First-principles data

Q: What does r2SCAN meta-GGA give for Ag₃Pt₂ [R3̄m, rhombohedral]?
A: The bulk elastic modulus is 165 GPa.

Task: estimate the r2SCAN meta-GGA result for Rh3Bi2Te [Cmcm].
Answer: formation enthalpy -0.24 eV per atom

Task: estimate the r2SCAN meta-GGA result for Fe7Al3B8 [P6/mmm].
Answer: magnetization M 0.63 Bohr magnetons per atom

Q: What does r²SCAN+rVV10 give for RbGe₄Nb₁₆Te₁₆ [C2/m, monoclinic]?
A: The magnetization M is 0.00 Bohr magnetons per atom.

Q: What does r2SCAN meta-GGA give for TlRu₂P₂ [I4/mmm, tetragonal]?
A: The formation enthalpy is -0.41 eV per atom.

Q: What does r²SCAN+rVV10 give for NbTaO₅ [Pmc2₁, orthorhombic]?
A: The magnetization M is 0.00 Bohr magnetons per atom.

Task: estimate the r2SCAN meta-GGA result for In₃FeCu₄Te₈ [P4̄, tetragonal].
Answer: density 5.93 g/cm3 and cohesive energy 3.14 eV per atom

Task: estimate the r²SCAN+U+rVV10 result for Ti₂MoSiP₆O₂₄ [R3, rhombohedral].
Answer: calculated smallest direct gap 2.32 eV

Q: What does r2SCAN meta-GGA give for CoNi2Cu4 [R-3m] (remark: the magnetic order is undecided)?
A: The max. atomic moment is 2.02 μ_B, the magnetization is 0.48 T, the magnitude of the spin polarization at the Fermi level is 53 % and the energy by which FM order is favored over the best competing order is 0.0 meV per magnetic atom.

Q: What does r2SCAN meta-GGA give for Ti16N19 [Fmmm]?
A: The volume is 10.8 Å^3/atom.

Task: estimate the r²SCAN+rVV10, averaged at 300 K result for barium hexafluorostannate [R3̄, rhombohedral].
Answer: average effective mass of holes 11.67 m_e

Q: What does HSE06 hybrid DFT give for ThAlY₃Ge₃O₁₄ [R3̄m, rhombohedral]?
A: The calculated E_g is 5.33 eV.

Q: What does r²SCAN+rVV10 give for SrLi₄K₂Ge₂₄P₂₄ [P4/m, tetragonal]?
A: The bulk elastic modulus is 32 GPa.

Q: What does DFT (PBEsol) give for Ta₂Th₂C₃ (310) [C2/m, monoclinic]?
A: The E_surf is 1.84 J/m^2.

Task: estimate the r²SCAN+rVV10 result for Re₂Ta₄KSb₄ [P4/mmm, tetragonal].
Answer: volume 23.8 Å^3/atom

Q: What does the study of a defect (r²SCAN+rVV10, against HSE06's band edges, with one trapped carrier's self-interaction removed) give for a phosphorus dopant on a sulfur site in Mg₁₈GeSe₆S₁₃ [P1, triclinic]?
A: The formation energy of the defect with the Fermi level at mid-gap, under growth conditions that favour it is 0.88 eV.

Q: What does r²SCAN+rVV10 give for Sn₂SrBaS₄ [Pc, monoclinic]?
A: The formation enthalpy is -1.51 eV per atom.

Q: What does r²SCAN+rVV10 give for Mo₇N₁₃ [R3m, rhombohedral]?
A: The formation enthalpy is -0.50 eV per atom.

Task: estimate the r2SCAN meta-GGA result for GaNiCoMn [P4/nmm, tetragonal].
Answer: calculated E_g 0.00 eV

Q: What does r2SCAN meta-GGA give for the (001) surface of Cd2GeS4 [I-4] (another cut)?
A: The E_surf is 0.79 J/m^2.

Q: What does r2SCAN meta-GGA give for Au₁₂Ti₂₈Si₂C₂₁ [P1̄, triclinic]?
A: The volume is 12.8 Å^3/atom.

Task: estimate the r2SCAN meta-GGA result for the (001) surface of CsAlSe2 [C2/c].
Answer: ionization potential 4.89 eV

Q: What does r²SCAN+rVV10 give for IrKTe₂ [R3̄m, rhombohedral]?
A: The density is 7.31 g/cm3, the energy relative to the most stable decomposition products is 52 meV atom⁻¹ and the cohesive energy is 4.00 eV per atom.

Task: estimate the r2SCAN meta-GGA result for Sc₁₄K₄Se₂₁ [C2/m, monoclinic].
Answer: magnetization M 0.00 Bohr magnetons per atom

In the lab, ClO3F (tetragonal) shows a density of 2.19 g/cm³ (powder, low-temperature solid).
Q: What does r²SCAN+rVV10 give for ClO₃F [R3m, rhombohedral]?
A: The density is 2.16 g/cm3, the energy relative to the most stable decomposition products is 81 meV atom⁻¹ and the cohesive energy is 2.34 eV per atom.

Task: estimate the HSE06 hybrid DFT result for Co₃Mg₁₇O₂₀ [I4/m, tetragonal].
Answer: calculated E_g 4.49 eV

Q: What does r2SCAN meta-GGA give for AlAu₆Li₅ (001) [P2/m, monoclinic]?
A: The E_surf is 0.77 J/m^2.

Q: What does r²SCAN+rVV10 give for NbCuCs₂Te₄ [Fddd, orthorhombic]?
A: The formation enthalpy is -0.82 eV per atom.

Task: estimate the r2SCAN meta-GGA result for Y2NiZn [Amm2].
Answer: magnetization M 0.00 Bohr magnetons per atom

Task: estimate the r2SCAN meta-GGA result for AlTaO4 [C2/m] (remark: without LO-TO splitting).
Answer: highest phonon wavenumber at q = 0 (without LO–TO splitting) 948 cm-1

Task: estimate the r2SCAN meta-GGA result for MoLiN₂ [R3m, rhombohedral].
Answer: density 5.65 g/cm3, energy relative to the most stable decomposition products 45 meV atom⁻¹, cohesive energy 4.82 eV per atom and total DOS at the Fermi energy 0.59 per eV per atom

Q: What does r2SCAN meta-GGA give for Os₃WZr₃ [R3̄, rhombohedral]?
A: The volume is 17.3 Å^3/atom.